{"compound": "monoclinic Ca2Bi2Te3SeBr2", "space_group": "Cm, No. 8", "method": "PET-OMat-S+D3(BJ) (machine-learned potential)", "formation energy per atom [eV per atom]": -1.10}